## freestanding (101)-oriented tetragonal HfO2 (P42/nmc) thin film with a thickness of 6 cation layers, indexed on a 3.6 × 3.6 × 5.2 Å cell, bare, doped with 2 Lu for Hf and 1 O vacancy per 45 Å² cell, dopants in the second cation layer
PBEsol on r2SCAN+rVV10 geometries results
remark: not checked against measurements; the doped film is only metastable
solution energy (taking up bixbyite Lu2O3 and giving off monoclinic HfO2): -0.594 eV per Lu
change in vacuum-level discontinuity on dopant incorporation (surface near the dopants minus remote surface): -0.94 eV